gaseous TiF(OH)3, name: fluorotrihydroxotitanium | ωB97X-D3(BJ) | Ti-F distance: 1.775 Å | Ti-O distance (center to ligand): 1.792 Å | smallest F-Ti-O angle: 109 degrees | largest F-Ti-O angle: 110 degrees | O-Ti-O angle: 109 degrees
gaseous Hf(OMe)4(NHMe2), name: (dimethylamine)tetramethoxohafnium | ωB97X-D3(BJ) | Hirshfeld charge on the Hf atom: 0.78 e | least positive Hirshfeld charge on one methoxo ligand: -0.26 e | most positive Hirshfeld charge on one methoxo ligand: -0.23 e | Hirshfeld charge on the dimethylamine ligand: 0.23 e
bare copper(111), reaction RuO4 → RuO3* + O* at a full inhibitor layer of butylamine (bound by BuNH2 → C4H10N* + ½ H2; 6.1 per nm²), lateral cell area 1.48 nm², under 10 Pa of gas | transition-state theory on r2SCAN+rVV10 (remark: not checked against measurements; from a constrained structure, not a true saddle; the adsorbed precursor is ionized, so this holds only at about one per cell; the rate leaves out the wait in a deeper state, so may be far too fast; the top may be a constrained point on the way into the layer; with estimated vibrations) | log10 of the net rate per site in s⁻¹, ignoring competing reactions (150 °C): -5.6 | log10 of the net rate per site in s⁻¹, ignoring competing reactions (250 °C): -4.5 | log10 of the net rate per site in s⁻¹, ignoring competing reactions (350 °C): -3.6
substitutional Pd at the Mo site 1.1 Å below the Si-terminated (112) surface of tetragonal MoSi2 | rev-vdW-DF2 (remark: this method missed its lab check on pure metals; metastable, as a structure with a displaced host atom lies lower) | substitution energy (Pd taken from solid Pd, Mo returned to solid Mo): 0.72 eV | segregation energy (from the like site 5.0 Å deep, negative if this site is favored): -0.91 eV